DFT results

With r2SCAN+U, we obtain for GeW₉O₃₀ (P1̄, #2) an incompressibility of 41 GPa.
Calculations on FeCr₁₂Si₂₆ (I4/m, #87) with r2SCAN yield an incompressibility of 209 GPa.